monoclinic RuAsSe (No. 14), (0 1 0) surface plane, 9.1 Å thick layer by HISS → theoretical energy band gap 0.45 eV
orthorhombic iron monoboride (FeB) (No. 62), (0 0 1) surface plane, 7.9 Å thick layer by WC (remark: doubtful: it includes the strain energy of another functional's geometry) → surface energy σ 3.20 J/m2
CaSc2Zn9 (C2/m), (100) surface, 8.5 Å film by r2SCAN+D3(BJ) → surface energy σ 1.56 J/m2
Zr5In3 (P63/mcm), neutral In-on-Zr antisite (8-fold site), 32-atom cell by r²SCAN → DOS near EF (about ±0.4 eV) 0.904 states/eV per atom
Hf2Ta2C3 (P-1), neutral Ta-on-Hf antisite, 35-atom cell by r²SCAN → average outward relaxation of the first-neighbor shell around the defect -0.032 Å, maximum host-atom displacement 0.040 Å
orthorhombic TaIr5 (No. 65) by MS0 → DOS near EF (about ±0.2 eV) 0.584 states/eV per atom
Mn2ZnC (P63/mmc), (10-10) surface, 7.3 Å film by HSE → theoretical energy band gap 0.00 eV
SrMg6In2 (P4/mmm) by MACE-MPA-0 (machine-learned potential) → polycrystalline shear modulus in the Voigt-Reuss-Hill approximation 14.61 GPa, isotropic Young's modulus in the Voigt–Reuss–Hill (VRH) scheme 38.34 GPa, elastic stiffness coefficient c11 47.23 GPa, elastic stiffness coefficient c12 24.28 GPa, elastic stiffness coefficient c13 30.04 GPa, elastic stiffness coefficient c33 42.88 GPa
trigonal Mn2Ga2Ge (No. 164), (10-10) surface plane, 10.6 Å thick layer by r²SCAN (remark: doubtful) → surface energy σ 1.18 J/m2
cubic lithium iodide, (1 1 0) surface plane, 10.5 Å thick layer by sX-LDA → theoretical energy band gap 4.02 eV [measured: bulk LiI (rock salt, Fm-3m): band gap 6.1 eV (mostly low-temperature values)]
tetragonal Ta2W (No. 139), (0 0 1) surface plane, 14.6 Å thick layer by mBEEF → DOS near EF (about ±0.2 eV) 0.831 states/eV per atom
monoclinic Ti6RhNi5 (No. 12), (1 0 0) surface plane, 12.7 Å thick layer by GGA-PBEsol → work function φ 4.02 eV
tetragonal Sc2ZrCo3 (No. 123), (1 1 0) surface plane, 8.8 Å thick layer by HSE → work function φ 4.16 eV
Sc5Bi (Cmmm), (010) surface, 20.9 Å film by r²SCAN → work function φ 3.61 eV
cubic Hf2MoPd (No. 225), (1 1 0) surface plane, 4.6 Å thick layer by LDA (remark: doubtful) → DOS near EF (about ±0.2 eV) 0.689 states/eV per atom
Sc2Ag2C, (11-20)-cut slab, ≈10-Å-thick layer with the outermost Sc substituted by Lu, indices in the ordered crystal's lattice basis by GGA-PBEsol → work function φ 3.02 eV